DFT results

DFT (PBEsol) gives tetragonal SrLaNi3As3O (P4/nmm, #129) a formation energy of -1.24 eV atom⁻¹.
r2SCAN+rVV10 gives Tl2PbSiS4 (Cm) a formation energy of -0.65 eV atom⁻¹.
r2SCAN+rVV10 gives orthorhombic CsNbB2O6 (Pmn2_1, #31) a formation energy of -2.75 eV atom⁻¹.
r2SCAN meta-GGA gives PtTl (P63/mmc) a formation energy of -0.04 eV atom⁻¹.